First-principles data

hydrogen grain-boundary diffusion along the CSL Σ5 (310)[001] symmetric tilt boundary in face-centred cubic gold / DFT (PBEsol) (remark: the same calculation in r2SCAN missed its lab check) / activation energy for diffusion along [001] (including any defect formation energy): 0.11 eV / activation energy for diffusion along [1-30] (including any defect formation energy): 0.20 eV / activation energy difference relative to bulk diffusion, along the easiest direction: -0.01 eV / E_a,gb(min) − E_a,bulk + ΔE_seg: -0.39 eV
H diffusion along the Σ5 (001) twist grain boundary in fcc Ir / RPBE (remark: the same calculation in r2SCAN missed its lab check) / activation energy for diffusion along [310] (including any defect formation energy): 0.40 eV / activation energy for diffusion along [-130] (including any defect formation energy): 0.40 eV / activation energy difference relative to bulk diffusion, along the easiest direction: 0.09 eV / E_a,gb(min) − E_a,bulk + ΔE_seg: -0.54 eV
Mo diffusion along the (10-12)[1-210] symmetric tilt grain boundary in hcp Ru / DFT (PBEsol) (remark: the same calculation in r2SCAN missed its lab check) / activation energy for diffusion along [1-210] (including any defect formation energy): 4.13 eV / activation energy for diffusion along [10-1-1] (including any defect formation energy): 4.50 eV / activation energy difference relative to bulk diffusion, along the easiest direction: -1.42 eV / E_a,gb(min) − E_a,bulk + ΔE_seg: -1.71 eV
Ru transport along the coincidence interface of Cu(111) with β-Si3N4(0001), lattices matched 9:1 by surface cells, in-plane rotation 0°, Si3N4 lattice strained to fit by -0.3% and -0.3% / DFT (PBEsol) (remark: the same calculation in r2SCAN missed its lab check; an idealized interface) / activation energy for diffusion along [-101] (including any defect formation energy): 2.65 eV / activation energy for diffusion along [1-21] (including any defect formation energy): 2.65 eV
C diffusion in Mo (bulk) / RPBE (remark: the same calculation in r2SCAN missed its lab check) / diffusion activation energy Q, including any defect formation: 1.24 eV
Zn diffusion along the Σ17 (410)[001] symmetric tilt grain boundary in fcc Cu / DFT (PBEsol) (remark: the same calculation in r2SCAN missed its lab check) / activation energy for diffusion along [001] (including any defect formation energy): 0.67 eV / activation energy for diffusion along [1-40] (including any defect formation energy): 1.37 eV
Hf transport along the coincidence interface of Rh(111) with α-Al2O3(0001), Al-terminated, lattices matched 3:1 by surface cells, in-plane rotation 30°, Al2O3 lattice strained to fit by -2.2% and -2.2% / RPBE (remark: the same calculation in r2SCAN missed its lab check; an idealized interface; the cell's two interfaces act on each other across the thin layer) / activation energy for diffusion along [-101] (including any defect formation energy): 2.33 eV / activation energy for diffusion along [1-21] (including any defect formation energy): 2.33 eV / activation energy difference relative to bulk diffusion, along the easiest direction: -0.95 eV / E_a,gb(min) − E_a,bulk + ΔE_seg: -2.10 eV
Co diffusion along the coincidence interface of Cu(111) with N-terminated wurtzite AlN(000-1), matched at 13:9 surface cells, rotated by 13.9°, AlN strained by -2.2% and -2.2% / DFT (PBEsol) (remark: the same calculation in r2SCAN missed its lab check; an idealized interface; may depend on the cell's width; the cell's two interfaces act on each other across the thin layer) / activation energy for diffusion along [-101] (including any defect formation energy): 0.83 eV / activation energy for diffusion along [1-21] (including any defect formation energy): 0.83 eV / activation energy difference relative to bulk diffusion, along the easiest direction: -1.53 eV / E_a,gb(min) − E_a,bulk + ΔE_seg: -1.56 eV
B diffusion along the Σ17 (530)[001] symmetric tilt grain boundary in bcc W / RPBE (remark: the same calculation in r2SCAN missed its lab check) / activation energy for diffusion along [001] (including any defect formation energy): 2.55 eV / activation energy for diffusion along [3-50] (including any defect formation energy): 2.80 eV / activation energy difference relative to bulk diffusion, along the easiest direction: 0.99 eV / E_a,gb(min) − E_a,bulk + ΔE_seg: -2.62 eV
migration of tantalum in the plane of the coincidence interface between Ir(111) and the Ti-terminated (111) face of TiN, lattices matched 16:13 by surface cells, in-plane rotation 13.9°, TiN lattice strained to fit by 0.8% and 0.8% / r2SCAN meta-GGA (remark: this method missed its lab check; an idealized interface; metastable, as the host can rebuild around the defect) / activation energy for diffusion along [-101] (including any defect formation energy): 3.85 eV / activation energy for diffusion along [1-21] (including any defect formation energy): 3.85 eV / activation energy difference relative to bulk diffusion, along the easiest direction: -0.53 eV / E_a,gb(min) − E_a,bulk + ΔE_seg: -0.32 eV
Ag transport along the coincidence interface of Ru(0001) with TiN(111), Ti-terminated, lattices matched 16:13 by surface cells, in-plane rotation 13.9°, TiN lattice strained to fit by 0.3% and 0.3% / RPBE (remark: the same calculation in r2SCAN missed its lab check; an idealized interface) / activation energy for diffusion along [2-1-10] (including any defect formation energy): 3.51 eV / activation energy for diffusion along [01-10] (including any defect formation energy): 3.51 eV / activation energy difference relative to bulk diffusion, along the easiest direction: -0.94 eV / E_a,gb(min) − E_a,bulk + ΔE_seg: -1.66 eV
Si diffusion along the Σ13 (510)[001] symmetric tilt grain boundary in fcc Al / r2SCAN meta-GGA (remark: this method missed its lab check; may depend on the cell's width) / activation energy for diffusion along [001] (including any defect formation energy): 0.41 eV / activation energy difference relative to bulk diffusion, along the easiest direction: -0.94 eV / E_a,gb(min) − E_a,bulk + ΔE_seg: -1.36 eV